Compound & Case & Theory & Maximum Rh-C bond length within the adsorbate [Å] \\
\hline
Rh(acac)(cod) adsorbed on Rh(211) precovered with 4.5 Si per nm² & 1.78 nm² cell, acac: acetylacetonate, cod: 1,5-cyclooctadiene & rev-vdW-DF2 & 2.13 \\